gaseous V2F10 in the saturated vapor over solid VF5 (chain structure, space group Pnma, 8 formula units per primitive cell) was studied in r2SCAN-D4//rev-vdW-DF2 (remark: the same calculation in rev-vdW-DF2 missed its lab check on differences between like compounds; melting and decomposition are ignored), where its mole fraction at the temperature giving a vapor pressure of 1 Torr equals 0.0029.
Within rev-vdW-DF2, gaseous YC14H19O in the saturated vapor over solid Y2(OtBu)2(C5H5)4 (molecular crystal, space group P21/c, 2 formula units per primitive cell, hypothetical packing copied from the Er analogue) (remark: this method missed its lab check on differences between like compounds; melting and decomposition are ignored; this method overstates metal-organics' vapor pressures, on average over tenfold; a very soft mode may overstate the entropy and pressure; this functional's sublimation energies depend on the pseudopotentials) is found to have a mole fraction at the temperature giving a vapor pressure of 1 Torr of 0.98.
gaseous AlC8H22N3 in the saturated vapor over solid Al2(NHtBu)2(NMe2)4 (molecular solid, P21/c, 2 f.u. per primitive cell) was studied in r2SCAN-D4//rev-vdW-DF2 (remark: the same calculation in rev-vdW-DF2 missed its lab check on differences between like compounds; melting and decomposition are ignored; this method overstates metal-organics' vapor pressures, on average over tenfold), where its mole fraction at the temperature giving a vapor pressure of 1 Torr equals 2.2e-09.
gaseous Hf2(C8H14NO2)2(OiPr)6 in the saturated vapor over solid Hf2(C8H14NO2)2(OiPr)6 (C8H14NO2 has SMILES COCCN=C(C)C=C(C)[O-]) (1-formula-unit primitive cell of a hypothetical P-1 molecular crystal, packed as in the analogous Zr compound) was studied in r2SCAN-D4//rev-vdW-DF2 (remark: the same calculation in rev-vdW-DF2 missed its lab check on differences between like compounds; melting and decomposition are ignored; this method overstates metal-organics' vapor pressures, on average over tenfold), where its mole fraction at the temperature giving a vapor pressure of 1 Torr equals 0.14.
Within PBE0-D4//rev-vdW-DF2, gaseous ZnC10H15 in the saturated vapor over solid Zn2(C5Me5)2 (molecular solid, P-1, 2 f.u. per primitive cell) (remark: the same calculation in rev-vdW-DF2 missed its lab check on differences between like compounds; melting and decomposition are ignored; this method overstates metal-organics' vapor pressures, on average over tenfold; a very soft mode may overstate the entropy and pressure) is found to have a mole fraction at the temperature giving a vapor pressure of 1 Torr of 7.6e-15.
Within r2SCAN-D4//rev-vdW-DF2, gaseous AlC12H33OSi3 in the saturated vapor over solid Al2(C4H11OSi)2(CH2SiMe3)4 (C4H11OSi has SMILES C[Si](C)(C)C[O-], CH2SiMe3 has SMILES C[Si](C)(C)[CH2-]) (molecular solid, P-1, 2 f.u. per primitive cell, assumed isostructural with the gallium analogue) (remark: the same calculation in rev-vdW-DF2 missed its lab check on differences between like compounds; melting and decomposition are ignored; this method overstates metal-organics' vapor pressures, on average over tenfold) is found to have a mole fraction at the temperature giving a vapor pressure of 1 Torr of 1.3e-08.
Within rev-vdW-DF2, gaseous ZnC19H37N3 in the saturated vapor over solid Zn2(C17H32N3)2(Et)2 (C17H32N3 has SMILES CCN(CC)C(=NC1CCCCC1)[N-]C1CCCCC1) (molecular crystal, space group P-1) (remark: this method missed its lab check on differences between like compounds; melting and decomposition are ignored; this method overstates metal-organics' vapor pressures, on average over tenfold; a very soft mode may overstate the entropy and pressure; this functional's sublimation energies depend on the pseudopotentials) is found to have a mole fraction at the temperature giving a vapor pressure of 1 Torr of 1.
Within rev-vdW-DF2, gaseous TiC8Cl3H17N2 in the saturated vapor over solid Ti2(iPr-amd)2Cl6 (molecular solid, P21/c, 2 f.u. per primitive cell) (remark: this method missed its lab check on differences between like compounds; melting and decomposition are ignored; this method overstates metal-organics' vapor pressures, on average over tenfold; this functional's sublimation energies depend on the pseudopotentials) is found to have a mole fraction at the temperature giving a vapor pressure of 1 Torr of 1.
Within r2SCAN-D4//rev-vdW-DF2, gaseous Dy2C20Cl2H20 in the saturated vapor over solid Dy(C5H5)2Cl (chain structure, space group P212121, 4 formula units per primitive cell) (remark: the same calculation in rev-vdW-DF2 missed its lab check on differences between like compounds; melting and decomposition are ignored; this method overstates metal-organics' vapor pressures, on average over tenfold; a very soft mode may overstate the entropy and pressure) is found to have a mole fraction at the temperature giving a vapor pressure of 1 Torr of 1.
gaseous Mn2(C7H12N3)2(C5H5)2 in the saturated vapor over solid Mn2(C7H12N3)2(C5H5)2 (C7H12N3 has SMILES C1CN=C2[N-]CCCN2C1) (molecular solid, P-1, 1 f.u. per primitive cell) was studied in r2SCAN-D4//rev-vdW-DF2 (remark: the same calculation in rev-vdW-DF2 missed its lab check on differences between like compounds; melting and decomposition are ignored; this method overstates metal-organics' vapor pressures, on average over tenfold; the crystal's bond lengths may be wrong, to judge by measurements; a very soft mode may overstate the entropy and pressure), where its mole fraction at the temperature giving a vapor pressure of 1 Torr equals 0.89.
Within PBE0-D4//rev-vdW-DF2, gaseous HfC14H28O5 in the saturated vapor over solid Hf2(acac)2(OiPr)6 (1-formula-unit primitive cell of a hypothetical P-1 molecular crystal, packed as in the analogous Zr compound) (remark: the same calculation in rev-vdW-DF2 missed its lab check on differences between like compounds; melting and decomposition are ignored; this method overstates metal-organics' vapor pressures, on average over tenfold) is found to have a mole fraction at the temperature giving a vapor pressure of 1 Torr of 3.1e-05.
gaseous AlC3Cl2H9OSi in the saturated vapor over solid Al2(OSiMe3)2Cl4 (molecular solid, P21/c, 2 f.u. per primitive cell) was studied in PBE0-D4//rev-vdW-DF2 (remark: the same calculation in rev-vdW-DF2 missed its lab check on differences between like compounds; melting and decomposition are ignored; this method overstates metal-organics' vapor pressures, on average over tenfold), where its mole fraction at the temperature giving a vapor pressure of 1 Torr equals 9.8e-15.
Within r2SCAN+rVV10//rev-vdW-DF2, gaseous In2(C5H10N)2(Me)4 in the saturated vapor over solid In2(C5H10N)2(Me)4 (C5H10N has SMILES [NH-]C1CCCC1) (molecular crystal, space group P21, hypothetical packing copied from the Al analogue) (remark: the same calculation in rev-vdW-DF2 missed its lab check on differences between like compounds; melting and decomposition are ignored; the real compound may be bridged, and far less volatile) is found to have a mole fraction at the temperature giving a vapor pressure of 1 Torr of 1.